DFT results

crystal  case  theory  remark  bond length O-S [Å]  height above the adsorbate-free surface's top heavy atom [Å]
dried amorphous SiO2, with strained, exposed Si and 1.4 free OH per nm²  O atom (bonded to S) of intact adsorbed MeSO3H, coverage 0.69 per nm²  r2SCAN+rVV10  one small patch, and a learned potential made the glass; the surface is metastable, as it has a lower form; at best metastable, as a reacted form is lower  1.42  2.3
Ru(0001) with one hcp-bound O atom per four top-layer Ru atoms (2×2 periodicity)  O atom (bonded to S) of intact adsorbed MeSO3H, coverage 0.99 × 10¹⁴ cm⁻²  r2SCAN+rVV10  at best metastable, as a reacted form is lower  1.42  3.4